First-principles data

- zinc monoxide, Pt dopant on a Zn site (Pt_{Zn}), net charge -1, electron spin 1/2, roughly Cs local symmetry: DD-PBE0 on HSE06 geometries integrated spin density summed over all O sites 0.30 electrons, integrated spin density summed over all Pt sites 0.60 electrons, integrated spin density summed over all Zn sites 0.09 electrons
- baddeleyite (zirconium(IV) oxide), Y–Ta complex (Y_{Zr}–Ta_{Zr}), charge state -1, total spin 1/2, approximate point group C1: DD-PBE0 on HSE06 geometries integrated spin density summed over all O sites 0.25 electrons, integrated spin density summed over all Ta sites 0.63 electrons, integrated spin density summed over all Y sites 0.00 electrons, integrated spin density summed over all Zr sites 0.12 electrons
- cubic yttrium sesquioxide (space group Ia-3, cubic), yttrium–oxygen divacancy (V_{Y}–V_{O}), -2 charge state, spin-1/2, at the Y site with 6 O neighbors at an average distance of 2.28 Å, near-C1 symmetry: PBEsol on HSE06 geometries integrated spin density summed over all O sites 0.31 electrons, integrated spin density summed over all Y sites 0.69 electrons